Fr2Na3LiP2 (Pm) by DFT (r2SCAN) → E_mix (ref. FrNa₂P and FrLi₂P, both Pmmn) 27.14 meV/atom